| compound | case | theory | remark | change in defect formation energy at +2% biaxial strain in the (001) plane for charge state -1, with the Fermi level at the VBM [meV] |
|---|---|---|---|---|
| GaN | Be at the Ga position paired with F at the N position (Be_{Ga}–F_{N}), ground-state configuration in each charge state | HSE06 | a charge isn't stable at this strain; not checked against measurements | -78 |